AlAsGa₂N₂ (space group No. 6), neutral Al-on-Ga antisite (site 3 of 4), 24-atom cell
functional: r2SCAN
average outward relaxation of the first-neighbor shell around the defect: -0.043 Å
maximum change in position of a host atom: 0.043 Å

Fe₄MgRh₅ (space group No. 123)
functional: PBEsol
computed E_g: 0.0 eV